Calculated properties

compound & symmetry & functional & remark & bulk over shear modulus & longitudinal sound speed [km/s] & transverse sound speed [km/s] & mean sound speed [km/s] & Debye temperature [K] & minimum lattice thermal conductivity [W/(m K)] \\
\hline
WFe$_2$Pt$_3$ & P4/mmm, no. 123 & DFT-r2SCAN & metallic, and in good metals electrons carry most of the heat & 1.99 & 4.87 & 2.67 & 2.98 & 365 & 0.96 \\